Calculated properties

We ran PBE0 on As2O3 (P-3m1) and found that its computed band gap is 2.3 eV. In the lab, As2O3 (monoclinic, P21/c) shows a band gap of 4.0 eV.
When Cu2AlGaS4 (I-4) (-3% biaxial strain in the (001) plane) is calculated with PBE, the lowest optical phonon at the zone centre (negative if imaginary) is 81.08 cm⁻¹.
We ran PBE on Hf3Zr4Sn (Pmm2) (+4.5% uniaxial deformation along [001]) and found that its volume is 23 Å³/atom.
When a freestanding sheet of HgGeBr6 is calculated with HSE06@PBE, the computed band gap is 2.5 eV.
We ran PBE on In3GaBr3 (Pm-3m) and found that its density of states within about 0.2 eV of the Fermi level is 0.289 states/eV per atom, its shear modulus (Hill average) is 7.52 GPa, its Young's modulus (Hill average) is 20.31 GPa, its elastic constant C11 is 57.14 GPa, its elastic constant C12 is 5.53 GPa and its elastic constant C44 is 2.16 GPa.
When L12 PtNi3 (Pm-3m) is calculated with MEAM (force field), the lowest optical phonon at the zone centre (negative if imaginary) is 161.1 cm⁻¹.
We ran r2SCAN on Sc2Al (P63/mmc) and found that its density of states within about 0.2 eV of the Fermi level is 1.192 states/eV per atom.
We ran PBEsol on La2BiSb3 (Aem2) (-2% (001) biaxial strain) and found that its volume is 29 Å³/atom.
When Au2WS4 (P-42m) (+1.5% uniaxial deformation along [110]) is calculated with PBE+D3(BJ), the energy relative to the unstrained cell is 0.732 meV/atom and the uniaxial stress, positive in tension is 0.677 GPa.
When ordered WZrS2.5Se1.5 (P3m1) (constrained to the W2Mo2S5Se3 lattice) is calculated with r2SCAN+rVV10, the density of states within about 0.4 eV of the Fermi level is 0.212 states/eV per atom.
We ran GFN1-xTB (tight binding) on SbB5N6 (R32) (remark: without LO-TO splitting) and found that its top optical phonon is 1526 cm-1.
We ran PET-OMat-S (machine-learned potential) on BaTaO3 (Pm-3m) (-1% (001) biaxial strain) and found that its volume is 14 Å³/atom.